Q: What does ωB97M-V//ωB97X-D3(BJ) give for gas-phase ion-pair production with cation rearrangement (e⁻ + RuH4 → RuH3⁺ + H⁻ + e⁻) (remark: not checked against measurements)?
A: The thermochemical threshold at 0 K is 9.76 eV.

Task: estimate the binary-encounter-Bethe (BEB) theory on Hartree-Fock orbitals with an ωB97M-V threshold result for gaseous ICl2 (name: iodine dichloride) (remark: not checked against measurements; its ionization threshold is unsure).
Answer: total ionization cross section at an incident electron energy of 100 eV 10.3 Å², total ionization cross section at an incident electron energy of 200 eV 7.79 Å², total ionization cross section at an incident electron energy of 500 eV 4.40 Å² and total ionization cross section at an incident electron energy of 1000 eV 2.62 Å²

Task: estimate the HSE06 on r2SCAN geometries result for the nearest metal to an H on metal at interstitial H (charge -1) in amorphous In-Ga-O with In:Ga = 3:1 (remark: such values missed their lab check, which had only other elements; a learned potential made the glass; some sites aren't minima in HSE06; some sites include a lasting rearrangement of the glass; most sites probably have a lower form).
Answer: mean absolute nuclear quadrupole coupling constant C_Q of indium-115 across 13 sites where that atom is indium 243 MHz, min. absolute ¹¹⁵In QCC (C_Q, 13 In sites) 92 MHz, maximum magnitude of the ¹¹⁵In quadrupolar coupling constant C_Q over 13 In sites 560 MHz, 1σ dispersion in the magnitude of C_Q (e²qQ/h) for ¹¹⁵In over 13 indium sites 118 MHz, size of the quadrupole coupling C_Q of ¹¹⁵In (mean over the 4 sites where it's bonded to 4 O and 1 H) 344 MHz and size of the quadrupole coupling C_Q of ¹¹⁵In (mean over the 8 sites where it's bonded to 5 O and 1 H) 195 MHz

Task: estimate the transition-state theory on optB88-vdW//r2SCAN+rVV10 (no better than guessing on published processes) result for the initial uptake of tricarbonyl(trimethylenemethane)ruthenium after the inhibitor pyridine (100 Pa; a layer with a one-molecule gap in each cell wherever it stays) on bare TiN(100) vs. a-SiO2, σ(OH) = 4.1 nm⁻² (P_prec = 10 Pa) (remark: r2SCAN+rVV10 missed its lab check on sticking probabilities; first steps on ideal surfaces, not a film's selectivity; one patch of a glass that a learned potential made; the reference surface relaxed to a lower form; the slab has a lower form; this approach missed its lab check on selectivity; uptake on TiN(100) may be too low).
Answer: log10 of the uptake rate ratio, TiN(100) versus SiO2, 150 °C -16.4

Q: What does rev-vdW-DF2 give for the band of the bend of CH bonded to two C and Ru (mixed with the Si-O stretch of OH bonded to Ru and Si; the 5th highest in wavenumber of 5 such; 7 modes per cell) at the reacting site after the step O-H* + RuCp2 → O-Ru(C5H5)* + CpH on α-cristobalite SiO2(101) with 4.9 single silanols per nm² (1.6 nm² cell) (remark: not checked against measurements; the product may have lower forms)?
A: The IR intensity per cell from the dynamic dipole normal to the surface is 91 km/mol.

Task: estimate the PBE0-D3(BJ)/SMD//B3LYP-D4 result for Si-O bond breaking (Ti silicate cluster: Si(OH)3-OTi(OH)3, etchant: H3PO4, solvent: water) (3 extra explicit H2O, [etchant] = 1 M, associative pathway) (remark: this method missed its lab check; the change with temperature is unreliable; a lower path may exist; the metal has fewer neighbors than in many solids, so may react far more easily than its film; the metal may hold too few waters; forms with a further bridge, which can be much lower, were left out).
Answer: log10 of the reaction rate per bond in 1/s from the Eyring equation at 80 °C with 1 M etchant 0.7 and log10 of the reaction rate per bond in 1/s from the Eyring equation at 160 °C with 1 M etchant 0.7

Task: estimate the scalar-relativistic r2SCAN result for an isolated neutral C–Si atom pair (lowest-energy electronic solution found).
Answer: HOMO energy at 0.07 Å -2.13 eV, HOMO energy at 0.1 Å -2.39 eV, HOMO energy at 0.125 Å -2.45 eV, HOMO energy at 0.15 Å -1.99 eV, HOMO energy at 0.2 Å -9.91 eV and HOMO energy at 0.25 Å -9.54 eV

Q: What does r2SCAN on r2SCAN+rVV10 geometries give for an F atom (in C4F6; bonded to C; F-C 1.29 Å; one of 2 alike) of reacted octafluorocyclobutane (split into C4F6 (on Ta) and 2 × F (on Ta)) on bare cubic TaN(100), distorted (coverage 0.65 per nm²) (remark: the thin slab distorts; the surface is metastable, as it has a lower form; other products may be lower)?
A: The Bader effective charge of fluorine in the ground state is -0.65 e, the Bader charge on core-ionised F, counting the hole's positive charge is 0.00 e and the Bader electron gain ΔN of the adsorbate in response to core ionization (overestimates the transferred charge) is 0.80.

Task: estimate the ωB97M-V//ωB97X-D3(BJ) result for the gas-phase dissociation Si(NMe2)3(OEt)⁺ → Si(NMe2)2(OEt)⁺ + NMe2 (remark: not checked against measurements).
Answer: dissociation energy at 0 K 2.23 eV

Q: What does scalar-relativistic PBE0 give for an isolated neutral Sr–I atom pair (lowest electronic state found, relative to the separated-atom limit) (remark: not checked against measurements)?
A: The energy relative to the separated atoms at R = 1.4 Å is 62.67 eV, the energy relative to the separated atoms at R = 1.5 Å is 44.94 eV, the energy relative to the separated atoms at R = 1.6 Å is 31.93 eV, the energy relative to the separated atoms at R = 1.8 Å is 15.24 eV, the energy relative to the separated atoms at R = 2 Å is 6.086 eV and the energy relative to the separated atoms at R = 2.2 Å is 1.141 eV.

Task: estimate the r2SCAN result for an interstitial O2 molecule in a-InGaZnO of composition In:Ga:Zn = 3:2:1 (n-type limit with E_F at the CBM, vs. O2 gas) (remark: a learned potential made the glass; not checked against measurements, and a related check on crystals missed; without dispersion).
Answer: standard deviation of the formation energy across sites adjacent to voids in charge state 0 0.33 eV, standard deviation of the formation energy across sites adjacent to voids in charge state -1 0.22 eV and standard deviation of the formation energy across sites adjacent to voids in charge state -2 0.24 eV

Task: estimate the LAK on r2SCAN geometries result for an O atom (bonded to 1 In and 2 Ga; 2.81 Å from the defect) at interstitial H (charge +1; as a hydroxyl; nearest metals Ga at 2.5 Å, In at 2.7 Å, Ga at 2.8 Å, In at 3.1 Å and Ga at 3.2 Å) in a-In–Ga–Zn–O with cation ratio In:Ga:Zn = 1:4:1 (remark: such values missed their lab check; a learned potential made the glass).
Answer: ¹⁷O quadrupolar coupling constant C_Q 5.60 MHz

Task: estimate the PBEsol result for ZrO2 in the tetragonal P42/nmc structure with Gd replacing 12.5% of the cations, charge-balanced by vacancies on 3.12% of the O sites (cell and ions relaxed to zero stress, single Zr28Gd4O62 SQS cell) (remark: the same calculation in r2SCAN+rVV10 missed its lab check; the cell is held, and may deform if free).
Answer: mean strain-clamped static permittivity, electronic plus ionic 37.4, lowest principal low-frequency permittivity at constant strain, electronic plus ionic 31.3, middle eigenvalue of the static dielectric tensor at fixed strain 36.2 and largest principal static dielectric constant at fixed strain 44.8

Task: estimate the r2SCAN+rVV10 result for H2S on clean NiO(100) (molecular adsorbate, areal density 0.73 nm⁻²) (remark: not checked against measurements; no Hubbard U).
Answer: energy of adsorption, negative when adsorption is favorable -0.68 eV

Q: What does r2SCAN+rVV10 give for Ba-doped polar orthorhombic HfO2 (Pca2₁) with Ba on 3.12% of cation sites and charge-compensating vacancies on 1.56% of O sites ((111) film, ε_xx = ε_yy = -1%, single SQS cell (Hf31BaO63))?
A: The effective coordination number of Ba is 6.9, the mean bond distance of Ba to its bonded neighbours is 2.581 Å, the effective coordination number of Hf is 6.7, the mean bond distance of Hf to its bonded neighbours is 2.122 Å, the effective coordination number of O is 3.3 and the mean bond distance of O to its bonded neighbours is 2.122 Å.

Q: What does r2SCAN give for interstitial Pt in 4H-SiC (P63mc) (in its lowest form at each charge) (remark: not checked against measurements)?
A: The (0/+1) defect level above the top of the valence band is 0.75 eV, the pressure coefficient of the (+1/0) charge transition level with respect to the valence band edge is 4 meV/GPa and the ∂(E_CBM − ε(+1/0))/∂P is -2 meV/GPa.